Computed values

Within r2SCAN+rVV10, the etch step (*Si)2(*SiCl)SiCl + Br2(g) → (*Si)2SiBrCl + *SiBrCl (Br2 breaking the Si-Si dimer bond) on Cl-terminated Si(100)-(2×1) (one Cl per dimer atom) (1.18 nm² surface cell) (remark: this method missed its lab check on barriers; a lower path may exist) is found to have an activation barrier relative to the adsorbed reactants of 0.68 eV, a transition-state energy relative to the separated reactants of 0.48 eV and an overall activation barrier ΔE‡ (largest uphill difference between any state and a subsequent one) of 0.68 eV.

The etch step (*O)3SiF + HCl(g) → (*O)2SiClF + *OH (HCl breaking the Si-O back bond) on amorphous SiO2 surface with 4.1 OH nm⁻² (initial bond lengths at one Si site: Si–F 1.59 Å, Si–O 1.60, 1.63, 1.63 Å, cell area 1.45 nm²) was studied in HSE06-D3(BJ)//r2SCAN+rVV10 (remark: r2SCAN+rVV10 missed its lab check on barriers; one patch of a glass that a learned potential made; one site of one small amorphous model; the reference surface relaxed to a lower form; the surface is metastable, as it has a lower form), where its activation barrier relative to the adsorbed state equals 1.44 eV, its transition-state energy relative to the separated reactants equals 0.98 eV and its reverse barrier equals 1.53 eV.